{"formula": "IrSr2Ba2S6", "sg": "#155", "xc": "MACE-MPA-0 (machine-learned potential)", "volume [Å³/atom]": 27}
{"formula": "Ga3AlPd10Mg2", "sg": "#38", "xc": "SG4", "volume [Å³/atom]": 15}
{"formula": "CuBaF6", "sg": "#166", "xc": "r2SCAN", "volume [Å³/atom]": 14}
{"formula": "NbSeTe", "sg": "#160", "xc": "r2SCAN+D3(BJ)", "volume [Å³/atom]": 24}